{"formula": "isolated slab with 8 metal-atom layers built from bulk P21/c HfO2 in the (110) orientation", "case": "NH3 coverage of 1 per 38 Å² on each side", "xc": "r2SCAN+rVV10", "remark": "not checked against measurements; the lowest empty level may be a vacuum state; sensitive to the arrangement of H; the k-mesh can miss a band edge", "mean electron affinity of the two faces [eV]": 0.59, "computed electronic band gap (counting any surface states) [eV]": 4.20}
{"formula": "pair of neutral Xe and Tl atoms in vacuum", "case": "interaction energy as a fraction of the bare internuclear repulsion, lowest state identified", "xc": "scalar-relativistic r2SCAN", "remark": "not checked against measurements", "Coulomb screening function at an internuclear distance of 0.9 Å": 0.00857, "Coulomb screening function at an internuclear distance of 1 Å": 0.00607, "Coulomb screening function at an internuclear distance of 1.1 Å": 0.00432}